r2SCAN+rVV10 predicts that Y7ScO12 [C2/c] has a ΔHf of -3.91 eV/atom.

GGA-PBEsol gives tetragonal lithium tantalum oxide (Li4TaO5) [I4/m] a ΔHf of -2.24 eV/atom.

r2SCAN+rVV10 predicts that Sn3Se [Pmm2] has a ΔHf of -0.16 eV/atom.

r2SCAN+rVV10 gives tetragonal copper mercury gallium sulfide (CuHg2GaS4) [I-4] a ΔHf of -0.46 eV/atom.

r²SCAN predicts that monoclinic strontium rhodium hafnium oxide (Sr2RhHfO6) [C2/m] has a ΔHf of -2.75 eV/atom.

r²SCAN gives orthorhombic MoRh2 intermetallic [Cmcm] a ΔHf of -0.23 eV/atom.

r²SCAN predicts that rhombohedral yttrium copper sulfide (Y4CuS3) [R-3m] has a ΔHf of -1.74 eV/atom.

r²SCAN predicts that tetragonal gadolinium cobalt boride (GdCo2B2) [I4/mmm] has a ΔHf of -0.48 eV/atom.

vdW-DF3-opt2 gives 1T-HfSe2 [P-3m1] a ΔHf of -1.33 eV/atom.

GGA-PBEsol gives orthorhombic VCoAl intermetallic [Cmcm] a ΔHf of -0.43 eV/atom.

GGA-PBEsol gives monoclinic SbTeSe4 [P2/m] a ΔHf of -0.09 eV/atom.

r²SCAN predicts that Pb3CdNb2O9 [Cm] has a ΔHf of -2.08 eV/atom.

r²SCAN gives cubic Hf3MoZn2 intermetallic [Fd-3m] a ΔHf of 0.00 eV/atom.

r²SCAN gives monoclinic hafnium zirconium nitride (Hf5ZrN5) [C2/m] a ΔHf of -1.75 eV/atom.

r2SCAN+rVV10 gives orthorhombic Rb2SiAs2 [Ibam] a ΔHf of -0.58 eV/atom.

r2SCAN+rVV10 gives Sc5HfN4 [C2/m] a ΔHf of -1.77 eV/atom.

r2SCAN+U predicts that Ca8Mo15SbO32 [C2] has a ΔHf of -2.31 eV/atom.

r²SCAN gives HfZrO [P-31m] a ΔHf of -1.94 eV/atom.

r2SCAN+D4 gives BiSb3Te3 [R-3m] a ΔHf of -0.13 eV/atom.

HSE gives wolframite-type GaTaO4 [P2/c] a ΔHf of -2.53 eV/atom.

r²SCAN gives orthorhombic yttrium iridium silicide (Y2Ir3Si5) [Ibam] a ΔHf of -1.05 eV/atom.

r²SCAN predicts that rock-salt CaO [Fm-3m] (no spin) has a ΔHf of -3.22 eV/atom. In the lab, CaO (Fm-3m) shows a formation enthalpy of -635.09 kJ/mol.

r2SCAN+rVV10 predicts that rhombohedral scandium tungsten oxide (Sc6WO12) [R-3] has a ΔHf of -3.62 eV/atom. In the lab, Sc6WO12 (R-3) shows a formation enthalpy of -6577.2 kJ/mol.

r2SCAN+rVV10 predicts that hexagonal strontium gold antimonide (SrAuSb) [P63/mmc] has a ΔHf of -1.00 eV/atom.

r²SCAN predicts that Ca3Ru4Ga4 [I-43m] has a ΔHf of -0.38 eV/atom.

r2SCAN+rVV10 gives orthorhombic CuSbS3 [Pnma] a ΔHf of -0.20 eV/atom.

r2SCAN+rVV10 gives rhombohedral Sc4As3S [R-3m] a ΔHf of -1.76 eV/atom.

r2SCAN+U gives CuNiO2 [C2/m] a ΔHf of -1.01 eV/atom.

HSE gives La2TaNbO8 [I-4m2] (no spin) a ΔHf of -3.25 eV/atom.

r²SCAN gives tetragonal tungsten ruthenium silicide (WRu3Si2) [P4/mmm] a ΔHf of -0.47 eV/atom.

r2SCAN+rVV10 gives orthorhombic cesium dysprosium zinc selenide (CsDyZnSe3) [Cmcm] a ΔHf of -1.67 eV/atom.

HSE06+D3 gives monoclinic osmium tungsten sulfide (OsW7S16) [Cm] a ΔHf of -0.75 eV/atom.